{"formula": "W4S3Se4Te", "sg": "Cm", "xc": "r²SCAN+D3(BJ)", "minimum distance from Te to its nearest neighbors [angstrom]": 2.698, "maximum distance from Te to its first-shell neighbors [angstrom]": 2.699}
{"formula": "MgPb4Se3Te2", "sg": "Cm", "xc": "PBE", "minimum distance from Te to its nearest neighbors [angstrom]": 3.021, "maximum distance from Te to its first-shell neighbors [angstrom]": 3.428}
{"formula": "VPtTe4", "sg": "P2/m", "xc": "PBE+D3(BJ)", "minimum distance from Te to its nearest neighbors [angstrom]": 2.676, "maximum distance from Te to its first-shell neighbors [angstrom]": 2.739}
{"formula": "W4Se7Te", "sg": "Pm", "xc": "r²SCAN+D3(BJ)", "minimum distance from Te to its nearest neighbors [angstrom]": 2.703, "maximum distance from Te to its first-shell neighbors [angstrom]": 2.706}
{"formula": "CoNi2TeO6", "sg": "R3", "case": "(0001)-plane biaxial strain: +3%", "xc": "PBE", "remark": "doubtful", "minimum distance from Te to its nearest neighbors [angstrom]": 2.031, "maximum distance from Te to its first-shell neighbors [angstrom]": 2.040}
{"formula": "FeTeS", "sg": "P21/c", "xc": "PBE", "minimum distance from Te to its nearest neighbors [angstrom]": 2.464, "maximum distance from Te to its first-shell neighbors [angstrom]": 2.742}
{"formula": "MnSeTe", "sg": "P21/c", "xc": "PBEsol", "minimum distance from Te to its nearest neighbors [angstrom]": 2.523, "maximum distance from Te to its first-shell neighbors [angstrom]": 2.849}
{"formula": "W3MoS4Te4", "sg": "Pm", "xc": "r²SCAN+D3(BJ)", "minimum distance from Te to its nearest neighbors [angstrom]": 2.702, "maximum distance from Te to its first-shell neighbors [angstrom]": 2.761}